Calculated properties

interstitial Li solute atom in amorphous Si:H with c_H = 10 at.%, charge state q = +1, arithmetic mean over cells by r2SCAN+rVV10 on r2SCAN geometries (remark: not checked against measurements; a learned potential made the glass; a saddle is unconfirmed) -> ΔE‡ for 10 Å migration from the lowest-energy site 0.84 eV